Computed values

With optB88-vdW//rev-vdW-DF2, we obtain for the elementary step CO2* → CO* + O* on CO-precovered Ir(111) (7.8 CO/nm²) (periodic surface cell of 1.03 square nanometres) (remark: the same calculation in rev-vdW-DF2 missed its lab check on clean surfaces' barriers; the layer rearranges into a higher form than its reference, and a lower one may exist) an activation barrier relative to the adsorbed reactant of 1.06 eV, a reverse activation barrier from the separately adsorbed products of 1.01 eV, a TS energy vs. gas-phase reactant of 0.81 eV and a difference in gas-referenced transition-state energy between the covered and clean surfaces (covered − clean) of 0.49 eV.
With r²SCAN+rVV10//rev-vdW-DF2, we obtain for the reaction Al(N(CH3)2)2(EtCp)* → Al(N(CH3)2)2* + (EtCp)* on Al/Ru-terminated RuAl(110) (remark: the same calculation in rev-vdW-DF2 missed its lab check; an adsorbate's ring lies on the surface, and has nearly left its metal; the slab's lower magnetic state isn't used) an activation barrier relative to the adsorbed reactant of 0.69 eV.